First-principles data

We ran DFT-r2SCAN on the neutral point defect Heᵢ in monoclinic SnTl₂HgI₄ (space group C2/m, #12) (24-atom host supercell) and found that its greatest distance moved by any host atom is 0.879 Å. When the neutral point defect Hfᵢ in trigonal AlHf₃CN (space group P3̄m1, #164) (48-atom host supercell) is calculated with DFT-r2SCAN (remark: doubtful: a label or description may not fit the structure that was computed), the greatest distance moved by any host atom is 2.674 Å.